Computed values

According to r²SCAN+rVV10, CsMnSbSe3 [Cmc2_1] has an electric field gradient (EFG) Vzz at cesium nuclei of 6.39 ×10²¹ V/m², a Cs quadrupolar asymmetry parameter ηQ of 0.26, a Cs quadrupolar coupling constant CQ (absolute value) of 0.530 MHz, a highest nuclear quadrupole resonance frequency of cesium of 0.113 MHz, an electric field gradient (EFG) Vzz at manganese nuclei of -3.01 ×10²¹ V/m² and a Mn quadrupolar asymmetry parameter ηQ of 0.02. At the DFT-r2SCAN level, the Sr-Mg-Ag-Sn compound Sr2MgAg3Sn4 [P-4m2] shows a plasma energy ħω_p of 4.24 eV, an rms Fermi velocity ⟨v_F²⟩^(1/2) of 6.78 ×10⁵ m/s, a bulk resistivity × electron mean free path of 19.6 ×10⁻¹⁶ Ω m², a lowest plasma frequency ωp of 2.88 eV, a largest intraband plasma frequency of 4.78 eV and a product of bulk resistivity and mean free path (ρ0λ) along the optimal axis of 16.0 ×10⁻¹⁶ Ω m².